DFT results

* SnGe2Si7C2 [Cm]: PBEsol+D3(BJ) (remark: doubtful: it includes the strain energy of another functional's geometry) energy of mixing from Ge3Si7C2 and Sn3Si7C2 in the Cm structure 28.75 meV/atom